First-principles data

Ir2B (space group P63/mmc)
functional: HSE
volume per atom: 11.7 Å³/atom